Eu2CaLi2F8 (I4/mmm, tetragonal) was studied in r²SCAN+U, with Eu²⁺ and U = 5 eV, where its lowest empty 4f level in r2SCAN+U equals 14.7 eV and its top of the occupied 4f states (r2SCAN+U) equals 3.9 eV.

Within r²SCAN+U, with Eu²⁺ and U = 5 eV, GaEuF5 (P2_1, monoclinic) is found to have a lowest empty 4f level in r2SCAN+U of 15.0 eV and a top of the occupied 4f states (r2SCAN+U) of 4.0 eV.

Within r²SCAN+U, with Eu²⁺ and U = 5 eV, EuHI (P4/nmm, tetragonal) is found to have a lowest empty 4f level in r2SCAN+U of 10.7 eV and a top of the occupied 4f states (r2SCAN+U) of 0.4 eV.

europium orthosilicate (Eu2SiO4) (Fddd, orthorhombic) was studied in r²SCAN+U, with Eu²⁺ and U = 5 eV, where its lowest empty 4f level in r2SCAN+U equals 12.7 eV and its top of the occupied 4f states (r2SCAN+U) equals 2.3 eV.

Within r²SCAN+U, with Eu²⁺ and U = 5 eV, europium difluoride (EuF2) (P6_3/mmc, hexagonal) is found to have a lowest empty 4f level in r2SCAN+U of 14.2 eV and a top of the occupied 4f states (r2SCAN+U) of 3.4 eV.

Al2EuH8 (P-1, triclinic) was studied in r²SCAN+U, with Eu²⁺ and U = 5 eV, where its lowest empty 4f level in r2SCAN+U equals 11.3 eV and its top of the occupied 4f states (r2SCAN+U) equals 0.8 eV.

Within r²SCAN+U, with Eu²⁺ and U = 5 eV, europium(II) tetraborate (EuB4O7) (C2, monoclinic) is found to have a lowest empty 4f level in r2SCAN+U of 13.3 eV and a top of the occupied 4f states (r2SCAN+U) of 2.5 eV.

Eu(PF6)F (Cm) was studied in r²SCAN+U, with Eu²⁺ and U = 5 eV, where its lowest empty 4f level in r2SCAN+U equals 14.0 eV and its top of the occupied 4f states (r2SCAN+U) equals 3.3 eV.

Within r²SCAN+U, with Eu²⁺ and U = 5 eV, EuSnB2O6 (R-3, rhombohedral) is found to have a lowest empty 4f level in r2SCAN+U of 13.4 eV and a top of the occupied 4f states (r2SCAN+U) of 2.7 eV.

InEuBS4 (P-42c, tetragonal) was studied in r²SCAN+U, with Eu²⁺ and U = 5 eV, where its lowest empty 4f level in r2SCAN+U equals 10.3 eV and its top of the occupied 4f states (r2SCAN+U) equals 0.0 eV.

Within r²SCAN+U, with Eu²⁺ and U = 5 eV, Eu2HClF2 (Pmn2_1, orthorhombic) is found to have a lowest empty 4f level in r2SCAN+U of 11.9 eV and a top of the occupied 4f states (r2SCAN+U) of 1.3 eV.

Within r²SCAN+U, with Eu²⁺ and U = 5 eV, Al2Be3EuO7 (Cm, monoclinic) is found to have a lowest empty 4f level in r2SCAN+U of 12.6 eV and a top of the occupied 4f states (r2SCAN+U) of 2.1 eV.

Ga2PdEu (Cmcm, orthorhombic) was studied in r²SCAN+U, with Eu²⁺ and U = 5 eV, where its lowest empty 4f level in r2SCAN+U equals 8.8 eV and its top of the occupied 4f states (r2SCAN+U) equals -1.5 eV.

Within r²SCAN+U, with Eu²⁺ and U = 5 eV, europium(II) sulfate (EuSO4) (P-3m1, trigonal) is found to have a lowest empty 4f level in r2SCAN+U of 13.0 eV and a top of the occupied 4f states (r2SCAN+U) of 2.1 eV.

Within r²SCAN+U, with Eu²⁺ and U = 5 eV, Eu2SiSe4 (P2_1, monoclinic) is found to have a lowest empty 4f level in r2SCAN+U of 10.0 eV and a top of the occupied 4f states (r2SCAN+U) of -0.1 eV.

Within r²SCAN+U, with Eu²⁺ and U = 5 eV, Eu3PbTe4 (Pmmm, orthorhombic) is found to have a lowest empty 4f level in r2SCAN+U of 9.5 eV and a top of the occupied 4f states (r2SCAN+U) of -0.8 eV.

Within r²SCAN+U, with Eu²⁺ and U = 5 eV, Eu2IF3 (P-3m1, trigonal) is found to have a lowest empty 4f level in r2SCAN+U of 12.2 eV and a top of the occupied 4f states (r2SCAN+U) of 1.4 eV.

CoEu2H6Cl (R-3m, rhombohedral) was studied in r²SCAN+U, with Eu²⁺ and U = 5 eV, where its lowest empty 4f level in r2SCAN+U equals 10.8 eV and its top of the occupied 4f states (r2SCAN+U) equals 0.6 eV.

GaEuO2Cl (C2/m, monoclinic) was studied in r²SCAN+U, with Eu²⁺ and U = 5 eV, where its lowest empty 4f level in r2SCAN+U equals 12.5 eV and its top of the occupied 4f states (r2SCAN+U) equals 2.1 eV.

SnEu3TeI6 (R3m, rhombohedral) was studied in r²SCAN+U, with Eu²⁺ and U = 5 eV, where its lowest empty 4f level in r2SCAN+U equals 9.7 eV and its top of the occupied 4f states (r2SCAN+U) equals -0.7 eV.

Within r²SCAN+U, with Eu²⁺ and U = 5 eV, EuTeS3 (P2_1/m, monoclinic) is found to have a lowest empty 4f level in r2SCAN+U of 9.9 eV and a top of the occupied 4f states (r2SCAN+U) of -0.4 eV.

EuPO3 (P2_1/c, monoclinic) was studied in r²SCAN+U, with Eu²⁺ and U = 5 eV, where its lowest empty 4f level in r2SCAN+U equals 12.4 eV and its top of the occupied 4f states (r2SCAN+U) equals 1.7 eV.

Eu2MgPBr3 (P-3m1) was studied in r²SCAN+U, with Eu²⁺ and U = 5 eV, where its lowest empty 4f level in r2SCAN+U equals 9.8 eV and its top of the occupied 4f states (r2SCAN+U) equals -0.5 eV.

Within r²SCAN+U, with Eu²⁺ and U = 5 eV, Eu2HF3 (Pmn21) is found to have a lowest empty 4f level in r2SCAN+U of 12.5 eV and a top of the occupied 4f states (r2SCAN+U) of 1.8 eV.